[DFT (r2SCAN)] Ag2SnAsS4 in P1, #1: interband ε2 (0.5 eV) = 18, interband ε2 (0.75 eV) = 11, interband ε2 (1 eV) = 5.9, interband ε2 (1.25 eV) = 4.5, interband ε2 (1.5 eV) = 4.0, interband ε2 (2 eV) = 5.6
[DFT (r2SCAN)] LaCuZn3 in Cmcm, #63: interband ε2 (3 eV) = 6.6, interband ε2 (5 eV) = 7.2